DFT results

formula; symmetry; case; functional; remark; result
LaSbSe; C2/m; -; r²SCAN+rVV10; -; net magnetic moment 0.00 μB/atom
Bi2Ge2S5; R-3m; -; r²SCAN+rVV10; -; volume 25.2 Å³/atom
SbC2N2F5 (101); Cmcm; -; r²SCAN+rVV10; -; surface energy 0.12 J/m2
ZrNiCu; Cmcm; without spin polarization; r²SCAN; -; "density 8.02 g/cm³; cohesive energy 5.09 eV/atom; states at Fermi level 0.533 per eV per atom"
AuGaZrO4; P-1; -; r²SCAN; -; computed band gap 0.74 eV
Ca3MoO5; Cmcm; -; r²SCAN+U; -; "shear modulus 59 GPa; Young's modulus 152 GPa"
Be4CN; R-3m; -; r²SCAN; -; formation energy -0.39 eV/atom
ScIn5Al6O18; Pmc2_1; -; HSE; -; volume 9.7 Å³/atom
Li3Mg6Sb3N2; P-3m1; -; r²SCAN+rVV10; -; volume 18.0 Å³/atom
Fe4Si5O5(PO4)(P2O7)5; P1; -; r²SCAN+U; the magnetic order is undecided; "largest atomic moment 4.11 μB; magnetisation 0.01 T; lead of parallel spins over the best other order -6 meV per magnetic atom"
TiWN2; P-6m2; -; r²SCAN; -; net magnetic moment 0.00 μB/atom
Ni2Fe10O15(SeO3)2; R-3c; -; r²SCAN+U+rVV10; -; volume 10.4 Å³/atom
BaSrIn2Se5; Cc; -; r²SCAN; -; formation energy -1.42 eV/atom
AlCr4SiS8; P21; -; r²SCAN+U; -; net magnetic moment 1.07 μB/atom
Li2Mg2NiMnMo2O8; C222; -; r²SCAN+U; -; formation energy -2.18 eV/atom
CuGaMoO5; Pbca; -; r²SCAN; -; "density 5.73 g/cm³; energy above competing phases 36 meV/atom; cohesive energy 5.08 eV/atom"
InAlBi2; P2/m; -; r²SCAN+rVV10; -; formation energy 0.05 eV/atom
MgGaAlSnAs4; I-4; -; HSE; -; computed least direct gap 1.36 eV
NaAgSiF6; Pna2_1; -; r²SCAN; -; formation energy -2.90 eV/atom
Y2Fe3Ru (02-21); R-3m; -; r²SCAN; -; work function 3.26 eV
VO; Pm-3m; -; r²SCAN; -; bulk modulus 244 GPa
Y6CrGe; P4/mmm; -; r²SCAN; -; "largest atomic moment 4.20 μB; magnetisation 0.06 T; size of the spin polarisation at Fermi level 32 %; lead of parallel spins over the best other order -82 meV per magnetic atom"
RbVF3; P6_3cm; -; r²SCAN+U; -; computed band gap 2.84 eV
C5H4; Pm; -; r²SCAN+rVV10; -; formation energy -0.07 eV/atom
Sc3RhC4 (100); Immm; -; r²SCAN; -; surface energy 2.19 J/m2
In3B4; C2/m; -; r²SCAN; -; "density 5.61 g/cm³; cohesive energy 4.53 eV/atom; states at Fermi level 0.13 per eV per atom"
Cd4BeO5; Cmc2_1; -; r²SCAN; -; volume 13.2 Å³/atom
Li2MgAs2; C2/m; -; r²SCAN+rVV10; -; formation energy -0.66 eV/atom
HoTi2Al; P-1; -; r²SCAN; -; formation energy -0.23 eV/atom
NbVTe4; P-3m1; -; r²SCAN; -; volume 28.0 Å³/atom
Ni3Pt; P6_3/mmc; double counting: fixed, bands: r2scan, kelvin: 600; r²SCAN+DMFT at 600 K with a fixed double counting; -; magnetic ions' share of the states at the poorer edge of the gap by DMFT, taken as 0 if there is no gap or a wide band sets it 0.00 %
CuCdO2; C2/m; -; r²SCAN+U; -; volume 11.9 Å³/atom